Within r2SCAN+D3(BJ), Mo3Se2Te4 in P3m1 is found to have a lattice parameter along the a axis of 3.453 Å, a cell parameter along the c axis of 21.27 Å, a calculated density of 7.227 g/cm³ and a mean nearest-neighbour distance of 2.657 Å.

the lead cadmium hydride Pb2CdH6 in I4/mmm was studied in WC, where its electronic density of states near the Fermi level (within about 0.2 eV) equals 0.117 states/eV per atom.

C34H24O2 in C2/c was studied in HSE06+D3(BJ), where its theoretical band-gap energy equals 1.7 eV.

Within EAM (force field), CoPd3Ni4 in P4/mmm is found to have a VRH shear modulus G of 50.95 GPa, a polycrystalline Young's modulus (Hill) of 137.6 GPa, an elastic tensor component C11 of 234.9 GPa, an elastic tensor component C12 of 90.73 GPa, an elastic tensor component C13 of 137.7 GPa and an elastic tensor component C33 of 179.5 GPa.

the rubidium beryllium arsenide RbBe4As3 in P4/mmm was studied in sX-LDA, where its theoretical minimum vertical band gap equals 1.185 eV.

Within hybrid DFT (HSE06), Ag2GeTe3 in Cmc21 (biaxial ε∥ = -3%, (100) plane) is found to have a theoretical minimum vertical band gap of 0.787 eV, a strain energy per atom of 12.07 meV atom⁻¹ and an avg. in-plane stress (+ = tension) of -1.925 GPa.

Within hybrid DFT (HSE06), the titanium platinum nickel silicide Ti3Pt2NiSi3 in Cc is found to have a formation enthalpy of -1.0 eV per atom.

Within DFT (r2SCAN), the praseodymium silver oxide PrAg7O12 in Im-3 (+1.5% [110] uniaxial strain) is found to have an average volume per atom of 12 Å^3/atom.

Within rVV10, ordered Ta0.5Nb0.5Te2 in R3m is found to have an electronic density of states near the Fermi level (within about 0.2 eV) of 0.789 states/eV per atom, a VRH shear modulus G of 24.02 GPa, a polycrystalline Young's modulus (Hill) of 59.79 GPa, an elastic tensor component C11 of 102.1 GPa, an elastic tensor component C12 of 28.28 GPa and an elastic tensor component C13 of 17.92 GPa.

intermetallic Ta2Ru5Co in P4/mmm (biaxial ε∥ = +3%, (100) plane) was studied in DFT (r2SCAN), where its electronic density of states near the Fermi level (within about 0.2 eV) equals 1.106 states/eV per atom, its strain energy per atom equals 25.30 meV atom⁻¹ and its avg. in-plane stress (+ = tension) equals 9.115 GPa.

Within hybrid DFT (HSE06), the lithium scandium bismuth oxide LiSc2BiO6 in R3 (biaxial ε∥ = -1.5%, (0001) plane) is found to have a lattice parameter along the a axis of 5.275 Å, a cell parameter along the c axis of 14.54 Å, a calculated density of 5.715 g/cm³, a mean nearest-neighbour distance of 2.044 Å, a smallest first-neighbour distance of lithium of 2.051 Å and a first-shell Li bond distance (max.) of 2.051 Å.

Within DFT-PBEsol, B20 CoSi (biaxial ε∥ = -3%, (110) plane) is found to have a theoretical band-gap energy of 0.0 eV.